Task: estimate the r²SCAN-D4//ωB97X-D3(BJ) result for the gas-phase dissociative electron attachment e⁻ + MoO(acac)2 → MoO(acac) + acac⁻ (acac: acetylacetonato) (remark: not checked against measurements; a ground state's spin is unsure).
Answer: 0 K thermochemical threshold energy 1.34 eV

Task: estimate the rev-vdW-DF2 result for the step SiClN(C(CH3)(NCH(CH3)2))(CH(CH3)2)(ad) → MeC(NiPr)2(ad) + SiCl(ad) at the Ni-terminated (100) face of δ-phase Ni2Si (axis convention b < a < c) (iPr-amd: N,N'-diisopropylacetamidinate) (remark: this method missed its lab check).
Answer: activation barrier relative to the adsorbed reactant 0.68 eV

Q: What does rev-vdW-DF2 give for the reaction (Cp)* → cyclo[CCHCHCHCH]* + H* on Ni/Si-terminated NiSi(111) precovered with 13.0 Si per nm² (simulation cell of 1.16 nm² in the surface plane) (remark: not checked against measurements)?
A: The energy change of the surface reaction, each species adsorbed on its own is -0.13 eV.

Q: What does LAK on r²SCAN geometries give for an O atom (bonded to 1 Ga and 2 Zn; 3.86 Å from the defect) at interstitial H (charge +1; as a hydroxyl; nearest metals Zn at 2.4 Å, Zn at 2.4 Å, Zn at 2.6 Å, Zn at 2.8 Å and Zn at 2.8 Å) in amorphous Ga-Zn oxide (Ga:Zn = 1:5) (remark: such values missed their lab check; a learned potential made the glass; includes a lasting rearrangement of the glass)?
A: The ¹⁷O quadrupolar coupling constant C_Q is -2.41 MHz.

Task: estimate the scalar-relativistic r²SCAN result for an isolated pair of neutral B and Hg atoms (lowest electronic state found, classical scattering by the repulsive part of the potential, by centre-of-mass energy) (remark: not checked against measurements).
Answer: σm at 100 eV 2.74 Å², σm at 300 eV 1.60 Å², σm at 1000 eV 0.773 Å² and σm at 3000 eV 0.349 Å²

Q: What does optB88-vdW//r²SCAN+rVV10 give for the reaction N-H* + SiH3Me → N-SiH2Me* + H2 (SiH3Me = methylsilane) on a-Si3N4 with 4.3 NH2/nm² and 4.3 NH/nm² (lateral cell area: 1.16 nm²) (remark: r2SCAN+rVV10 missed its lab check on barriers; its edge-sharing tetrahedra may be unusually reactive; one patch of a glass that a learned potential made; the slab has a lower form)?
A: The reaction barrier from the adsorbed state is 1.50 eV and the TS energy relative to separated reactants is 1.01 eV.

Task: estimate the RPBE//rev-vdW-DF2 result for AlH2Br adsorbed on Al-terminated γ-TiAl(110) (remark: the same calculation in rev-vdW-DF2 missed its lab check; a bond is so stretched that an adsorbate may be little more than its pieces).
Answer: E_ads (negative if bound) -1.61 eV and ΔEf (vs. Al(s), HBr(g), H2(g)) -1.82 eV

Task: estimate the B2GP-PLYP-D3(BJ)//ωB97X-D3(BJ) result for the gas-phase electron-impact dissociative ionization CF3CH2CHF2 + e⁻ → CHF2⁺ + CF3CH2 + 2e⁻ (parent molecule: 1,1,1,3,3-pentafluoropropane) (remark: this method's mean absolute error is over its lab check's limit).
Answer: 0 K thermochemical threshold energy 12.64 eV

Task: estimate the ωB97X-D3(BJ) result for gaseous AlH2F⁺ (doublet, cation of: fluorodihydridoaluminium).
Answer: stockholder (Hirshfeld) charge on Al 1.01 e, least positive Hirshfeld partial charge among the hydrogen atoms -0.01 e, maximum Hirshfeld atomic charge q_max(H) 0.22 e, stockholder (Hirshfeld) charge on F -0.22 e, Hirshfeld spin density on Al 0.20 and lowest Hirshfeld spin population on a single H atom 0.08

Q: What does r²SCAN give for an O atom (bonded to 3 In; 3.25 Å from the defect) at an O vacancy (charge +2; the missing O was bonded to 1 In, 1 Ga and 2 Zn; nearest metals In at 2.3 Å, Zn at 2.4 Å, Zn at 2.5 Å, Ga at 3.1 Å and Zn at 3.2 Å) in amorphous In-Ga-Zn-O (In:Ga:Zn = 4:1:1) (remark: not checked against measurements; a learned potential made the glass; includes a lasting rearrangement of the glass; without the cell's charged background, about 0.2 eV higher per unit of positive charge; with the core hole its sign may differ)?
A: The O 1s BE shift (initial state only) vs. mean O BE of the defect-free film is -0.44 eV and the initial-state ΔBE(O 1s) vs. the same atom without the defect is 0.42 eV.

Task: estimate the r²SCAN with HSE06 band edges + a polaron self-interaction correction result for Y_Zr in orthorhombic ordered Hf0.5Zr0.5O2 (No. 65) (optimal growth conditions for doping, Y at -8.3 eV and Zr at -9.04 eV on a chemical-potential scale where the pure elements are 0) (remark: the host itself is unstable; the chemical potentials are unsure; not checked against measurements).
Answer: energy of formation for net charge 0 with the electron chemical potential at the VBM 2.07 eV

Task: estimate the HSE06 on r²SCAN geometries result for an O atom (neighbours Ga at 1.89 Å (which has 4 O), Zn at 1.97 Å (4 O), In at 2.13 Å (5 O), In at 2.21 Å (5 O); 2.91 Å from the defect) at an O vacancy (charge +2; the missing O was bonded to 1 In, 1 Ga and 2 Zn; nearest metals Zn at 2.1 Å, In at 2.5 Å, Ga at 2.6 Å, Zn at 2.7 Å and Zn at 3.5 Å) in amorphous In-Ga-Zn-O (In:Ga:Zn = 4:2:3) (remark: such values missed their lab check; a learned potential made the glass; includes a lasting rearrangement of the glass).
Answer: ¹⁷O quadrupolar coupling constant C_Q 1.43 MHz and EFG asymmetry parameter η 0.47

Task: estimate the HSE06 ΔSCF on r²SCAN geometries result for an O atom (neighbours Ga at 1.86 Å (which has 4 O), Ga at 1.88 Å (4 O), Ga at 1.88 Å (4 O)) in amorphous InGaZnO4 (cooled at 3 K/ps) (defect-free, quenched sample 3) (remark: not checked against measurements; a learned potential made the glass).
Answer: ΔEB(O 1s) with respect to the pristine-film O average 0.99 eV

Q: What does PBEsol + defect scattering theory give for Cl_Si in hexagonal Si2Ta (No. 180) (remark: not checked against measurements)?
A: The Tr(Δρ0)/(3c) (c → 0) is 47.2 μΩ cm per at.%.

Q: What does PBEsol ΔSCF on HSE06 geometries give for a Ga atom (bonded to 1 H at 1.76 Å and 4 N at 1.99 to 2.03 Å; bonded to the added H; 1.6 Å into the GaN from the interface at the N face (000-1) of GaN) at interstitial H (charge -1; 2.2 Å into the GaN from the interface at the N face (000-1) of GaN) in a stack of Al2O3-covered GaN(0001) (remark: atoms' shifts narrowly missed their lab check; one small model of the interface; the glass has partly ordered)?
A: The ΔBE(Ga 2p) vs. the interior average of defect-free GaN is -0.47 eV, the gallium 2p chemical shift excluding final-state screening, referred to the average photoemission line inside the GaN without the defect is -0.52 eV and the Ga 2p CLS, final-state term (zero at the mean line inside defect-free GaN) is 0.05 eV.

Task: estimate the LDA result for polar orthorhombic (space group No. 29) ZrO2 co-substituted with La (3.12% of cation sites) and Gd (3.12% of cation sites) plus compensating O-site vacancies (1.56% of O sites) (0 GPa, Zr30LaGdO63 quasirandom supercell, single configuration) (remark: not checked against measurements; 4f levels left out).
Answer: theoretical E_gap (counting any defect levels) 3.3 eV